{"formula": "TlAlF4", "sg": "C2/c", "xc": "HISS", "calculated band gap by HISS [eV]": 5.67, "calculated excess of the least direct gap over the band gap by HISS [eV]": 0.26}
{"formula": "Pb3ZnGe3Si2O14", "sg": "P321", "xc": "HISS", "calculated band gap by HISS [eV]": 4.90, "calculated excess of the least direct gap over the band gap by HISS [eV]": 0.29}